Simulation summary

According to r2SCAN, In9Zn3Sr (C2/m, no. 12) has a cell volume per atom of 24 Å³/atom.